DFT results

[DFT-HSE06] O6 Pb2 Ti1 Zr1 in Pmm2: calculated band gap = 3.4 eV